SiO2/4H-SiC(11-20) structure after nitridation, O atom (bonded to 2 Si at 1.60 to 1.62 Å with an angle of 123°; 5.4 Å from the defect's centre; 3.3 Å into the amorphous SiO2 from the other interface) at interstitial H (charge -1; 3.5 Å into the amorphous SiO2 from the interface) in a stack / HSE06 ΔSCF (remark: atoms' shifts narrowly missed their lab check; one small model of the interface) / core-level O 1s binding-energy shift (relative to the same atom without the defect) -0.53 eV
clean GaAs(110) slab, O atom (bonded to C and Si; one of 2 alike) of intact adsorbed Si(OEt)4, coverage 0.74 × 10¹⁴ cm⁻² / r²SCAN ΔSCF on r²SCAN+rVV10 geometries (remark: not checked against measurements) / core-level O 1s binding-energy shift (relative to O bonded to C and Si in gaseous Si(OEt)4) 0.30 eV / initial-state part of the O 1s shift (relative to O bonded to C and Si in gaseous Si(OEt)4) 1.64 eV / final-state (screening) part of the O 1s shift (relative to O bonded to C and Si in gaseous Si(OEt)4) -1.34 eV
a-HfO2/a-In3GaZn2O8 stack, O atom (bonded to 3 Hf at 2.03 to 2.14 Å; 2.7 Å from the defect's centre; 4.0 Å into the amorphous HfO2 from the interface) at interstitial O (charge -2; 2.7 Å into the amorphous HfO2 from the interface) in a stack / r²SCAN ΔSCF on HSE06 geometries (remark: atoms' shifts narrowly missed their lab check; one small model of the interface; includes a wider rearrangement of the stack; atoms move off their sites) / core-level O 1s binding-energy shift (relative to the mean line inside the amorphous HfO2 without the defect) -0.76 eV
m-hafnium(IV) oxide, nearest-neighbor Cu_i–Sn_Hf pair, charge +3, atom: O with 1 Cu at 1.83 Å, 2 Hf at 2.18 to 2.20 Å and 1 Sn at 2.29 Å, 1.8 Å from the defect / PBEsol ΔSCF on r²SCAN geometries (remark: such values missed their lab check; less sure, as charge may have moved towards the hole) / core-level O 1s binding-energy shift (relative to the same site in the perfect crystal) 1.32 eV / core-level O 1s binding-energy shift (relative to the mean over O's sites in the perfect crystal) 1.08 eV